First-principles data

HSE gives Cu2SnTe3 (No. 44) (remark: doubtful) a calculated bandgap of 0.28 eV.
GGA-PBEsol predicts that V5W3Pd4 (No. 44) (remark: doubtful: the average over energy may be far from the value at the Fermi level itself, and can even change the other way) has a DOS within ~0.4 eV of EF of 0.842 states/eV per atom.
r2SCANh predicts that NaTaF6 (P42/mcm) (+4.5% shear strain between [001] and [110]) has a calculated direct gap Eg,dir of 7.965 eV.
HSE predicts that Ba2LuWO6 (No. 12) (in the Ca2LuWO6 lattice) has a calculated bandgap of 0.00 eV.
LDA gives CuAl2-type AgIn2 (-1.5% [001] uniaxial strain) a calculated bandgap of 0.00 eV. Experimentally, unstrained AgIn2 (C16, I4/mcm) has a band gap of 0 eV (a metal, no gap).
MACE-MPA-0 (machine-learned potential) predicts that Hg2Mg3S4Se (No. 119) has a formation energy of -0.87 eV/atom.
optB88-vdW predicts that AlBi3Mo4N12 (No. 5) (remark: doubtful: it includes the strain energy of another functional's geometry) has a formation energy of -0.33 eV/atom.
HSE predicts that La6Bi3PSe2 (C2/m) has a DOS within ~0.4 eV of EF of 0.308 states/eV per atom.
r²SCAN predicts that Ta4CdC2As (P-6m2) has an average volume per atom of 15.0 Å^3/atom.
rev-vdW-DF2 predicts that CdI2-type silicon(IV) sulfide (under 2 GPa) has a mh* (harmonic average over directions) of 0.537 m_0.
AM05 gives HfMo5 (No. 65) an average volume per atom of 15.9 Å^3/atom.
LDA predicts that VMnIrRh (Pmmm) has a DOS within ~0.2 eV of EF of 0.846 states/eV per atom, a Fermi-surface average of vF of 4.280 10⁵ m/s, a spin polarization near EF of -21.35 %, a G_VRH of 166.1 GPa, an aggregate Young's modulus Y (VRH) of 418.3 GPa and a largest local spin magnetic moment μ_spin of 1.766 Bohr magnetons.
PET-OMat-S (machine-learned potential) predicts that Ta5Cr3 (No. 123) has a bulk modulus of 207 GPa.
r²SCAN predicts that YGe3 (No. 63) (+2% biaxial strain parallel to (100)) has a DOS within ~0.2 eV of EF of 0.301 states/eV per atom, a strain energy per atom of 8.029 meV atom⁻¹ and an average in-plane stress (σxx + σyy)/2 (tensile > 0) of 3.079 GPa.
GGA-PBEsol predicts that magnesium metasilicate post-perovskite (+2.4% [100] uniaxial strain) (remark: doubtful) has a mh* (harmonic average over directions) of 1.542 m_0.
r2SCAN+SOC gives VSn2PtS8 (No. 164) (in the VSn2PtSe8 lattice) a calculated bandgap of 0.00 eV.
HLE16 predicts that C6Cl4O2 (P21/c) (at 4.5 GPa) has a mh* (harmonic average over directions) of 2.360 m_0.
r²SCAN gives double perovskite strontium aluminum niobate (-3% biaxial strain parallel to (001)) an electron band mass of 0.90 m_0.
SG4 predicts that Al7P2As3Bi2 (No. 160) has a DOS within ~0.4 eV of EF of 0.102 states/eV per atom.
GGA-PBEsol gives TiTaRe4 (No. 216) a DOS within ~0.2 eV of EF of 1.253 states/eV per atom.
r²SCAN predicts that Ti3Co13 (No. 187) (under 16 GPa) (remark: doubtful) has a DOS within ~0.4 eV of EF of 0.721 states/eV per atom, a spin polarization near EF of -66.98 % and a largest local spin magnetic moment μ_spin of 1.863 Bohr magnetons.
LDA gives Ta4Ag (No. 87) a calculated bandgap of 0.00 eV.
MACE-MPA-0 (machine-learned potential) predicts that MnFe3PtNi (No. 6) has an average volume per atom of 12.6 Å^3/atom.
GGA-PBEsol gives MgIn2SnN4 (No. 121) a mh* (harmonic average over directions) of 0.126 m_0, a G_VRH of 55.73 GPa, an aggregate Young's modulus Y (VRH) of 146.5 GPa, a single-crystal elastic constant C11 of 170.4 GPa and a single-crystal elastic constant C12 of 110.0 GPa.